Calculated properties

HSE gives a neutral vacancy on the Al sublattice (VAl) in hexagonal Nb2RhAl3 (space group P6_3/mmc) (vs. pure elements, 36 atoms/cell) (remark: doubtful: it includes the strain energy of another functional's geometry) an E_f of 3.3 eV. SevenNet-l3i5 (machine-learned potential) predicts that a neutral Co antisite on the B site (CoB) in cubic Sc2Co6B (space group Fm-3m) (vs. pure elements, 36 atoms/cell) has an E_f of 2.0 eV.